Computed values

InGaAl2Sb4 (Pmm2) by r2SCAN meta-GGA => hole effective mass (harmonic mean over directions) 0.131 m_e, Hill-averaged shear modulus GH 30.12 GPa, polycrystalline Young's modulus (Hill) 75.73 GPa
La5YO9 (R3) by GGA-PBEsol (remark: doubtful) => hole effective mass (harmonic mean over directions) 1.971 m_e
LuIn3O6 (No. 8) by GGA-PBE => hole effective mass (harmonic mean over directions) 3.140 m_e
GaAl2PAs2 (P3m1), +1.5% uniaxial strain along [0001] by GGA-PBE => hole effective mass (harmonic mean over directions) 0.176 m_e, energy relative to the unstrained structure 2.015 meV atom⁻¹, uniaxial stress σ (positive in tension) 1.938 GPa
InGaAl2O6 (No. 146), 5 GPa by GGA-PBEsol => hole effective mass (harmonic mean over directions) 1.772 m_e
cubic lead titanium oxide by RPBE => hole effective mass (harmonic mean over directions) 0.464 m_e
Ge2SSe (No. 11), +1.2% (001) biaxial strain by PW91 => hole effective mass (harmonic mean over directions) 0.637 m_e
LaLuY2O6 (No. 6) by WC => hole effective mass (harmonic mean over directions) 1.032 m_e